Crystal & Symmetry & Case & Theory & ρ$_{ph}$(77 K) from Ziman's formula (r2SCAN, with any SOC correction) [μΩ cm] \\
\hline
Ni$_{2}$HfB$_{2}$ & I4/mmm & - & the Boltzmann equation for a metal (r²SCAN, scaled by Ziman's formula, with PBEsol's spin-orbit correction) & 1.25 \\
LuCu4Be & R3m & - & the Boltzmann equation for a metal (r²SCAN, scaled by Ziman's formula, with PBEsol's spin-orbit correction) & 2.12 \\
Ru$_{2}$VTa$_{3}$ & Cmmm & - & the Boltzmann equation for a metal (r²SCAN, scaled by Ziman's formula, with PBEsol's spin-orbit correction) & 5.00 \\
ordered Rb$_{0.25}$Na$_{0.75}$Hg & Pmma & - & the Boltzmann equation for a metal (r²SCAN, scaled by Ziman's formula, with PBEsol's spin-orbit correction) & 12.36 \\
PbY3N2 & P63/mmc & - & the Boltzmann equation for a metal (r²SCAN, scaled by Ziman's formula, with PBEsol's spin-orbit correction) & 3.78 \\
Ti3Ta2C4 & P-3m1 & spin-orbit: if heavy & the Boltzmann equation for a metal (r²SCAN, scaled by Ziman's formula, with PBEsol's spin-orbit correction) & 1.46 \\
TaVP & Pnma & - & the Boltzmann equation for a metal (r²SCAN, scaled by Ziman's formula, with PBEsol's spin-orbit correction) & 5.18 \\
AlRe$_{4}$Ti$_{5}$ & P4/mmm & - & the Boltzmann equation for a metal (r²SCAN, scaled by Ziman's formula, with PBEsol's spin-orbit correction) & 2.34 \\
Sc$_{5}$GeTe$_{4}$ & R$\bar{3}$m & spin-orbit: if heavy & the Boltzmann equation for a metal (r²SCAN, scaled by Ziman's formula, with PBEsol's spin-orbit correction) & 6.73 \\
ZnPd$_{3}$Hf$_{2}$ & P4mm & - & the Boltzmann equation for a metal (r²SCAN, scaled by Ziman's formula, with PBEsol's spin-orbit correction) & 4.79 \\
Sn$_{2}$InNi$_{3}$ & P6/mmm & - & the Boltzmann equation for a metal (r²SCAN, scaled by Ziman's formula, with PBEsol's spin-orbit correction) & 1.36 \\
ordered Hf$_{0.8}$Ti$_{0.2}$N & R$\bar{3}$m & - & the Boltzmann equation for a metal (r²SCAN, scaled by Ziman's formula, with PBEsol's spin-orbit correction) & 2.92 \\
Mo$_{5}$Ta$_{3}$ & Immm & - & the Boltzmann equation for a metal (r²SCAN, scaled by Ziman's formula, with PBEsol's spin-orbit correction) & 0.63 \\
Cu$_{2}$Ac$_{3}$Ge$_{4}$ & C2/m & - & the Boltzmann equation for a metal (r²SCAN, scaled by Ziman's formula, with PBEsol's spin-orbit correction) & 13.26 \\
Ir$_{3}$MoHf$_{4}$ & Im$\bar{3}$m & spin-orbit: if heavy & the Boltzmann equation for a metal (r²SCAN, scaled by Ziman's formula, with PBEsol's spin-orbit correction) & 3.05 \\
Cu$_{2}$Ta$_{3}$ & I4/mmm & - & the Boltzmann equation for a metal (r²SCAN, scaled by Ziman's formula, with PBEsol's spin-orbit correction) & 4.55 \\
TiGeSb & P4/nmm & - & the Boltzmann equation for a metal (r²SCAN, scaled by Ziman's formula, with PBEsol's spin-orbit correction) & 3.43 \\
Pt$_{7}$YSi$_{2}$ & I4/mmm & - & the Boltzmann equation for a metal (r²SCAN, scaled by Ziman's formula, with PBEsol's spin-orbit correction) & 2.10 \\
Re$_{2}$NbTi & Fm$\bar{3}$m & - & the Boltzmann equation for a metal (r²SCAN, scaled by Ziman's formula, with PBEsol's spin-orbit correction) & 0.80 \\
Sn$_{3}$InY$_{2}$ & Cmmm & - & the Boltzmann equation for a metal (r²SCAN, scaled by Ziman's formula, with PBEsol's spin-orbit correction) & 5.13 \\
Hf$_{2}$ScN$_{3}$ & P$\bar{3}$m1 & - & the Boltzmann equation for a metal (r²SCAN, scaled by Ziman's formula, with PBEsol's spin-orbit correction) & 1.57 \\
HfTaN & P-3m1 & spin-orbit: if heavy & the Boltzmann equation for a metal (r²SCAN, scaled by Ziman's formula, with PBEsol's spin-orbit correction) & 7.39 \\
Ir4Cu2B3 & Amm2 & - & the Boltzmann equation for a metal (r²SCAN, scaled by Ziman's formula, with PBEsol's spin-orbit correction) & 1.44 \\
NbSiSb & P4/nmm & - & the Boltzmann equation for a metal (r²SCAN, scaled by Ziman's formula, with PBEsol's spin-orbit correction) & 2.63 \\
NaAuSn & Pnma & - & the Boltzmann equation for a metal (r²SCAN, scaled by Ziman's formula, with PBEsol's spin-orbit correction) & 5.71 \\
L12 Rh$_{3}$Hf & - & - & the Boltzmann equation for a metal (r²SCAN, scaled by Ziman's formula, with PBEsol's spin-orbit correction) & 1.77 \\
SnAl$_{12}$Mg$_{16}$ & I$\bar{4}$3m & - & the Boltzmann equation for a metal (r²SCAN, scaled by Ziman's formula, with PBEsol's spin-orbit correction) & 4.60 \\
HfRhGe & P-62m & - & the Boltzmann equation for a metal (r²SCAN, scaled by Ziman's formula, with PBEsol's spin-orbit correction) & 20.98 \\
OsMg$_{2}$Y$_{3}$ & P4/mmm & spin-orbit: if heavy & the Boltzmann equation for a metal (r²SCAN, scaled by Ziman's formula, with PBEsol's spin-orbit correction) & 5.25 \\
Tl$_{2}$CuP & R3m & - & the Boltzmann equation for a metal (r²SCAN, scaled by Ziman's formula, with PBEsol's spin-orbit correction) & 15.00 \\
Ga$_{2}$Ta$_{3}$Hf & Fmm2 & - & the Boltzmann equation for a metal (r²SCAN, scaled by Ziman's formula, with PBEsol's spin-orbit correction) & 8.11 \\
Th$_{5}$GeAs$_{4}$ & Immm & - & the Boltzmann equation for a metal (r²SCAN, scaled by Ziman's formula, with PBEsol's spin-orbit correction) & 3.81 \\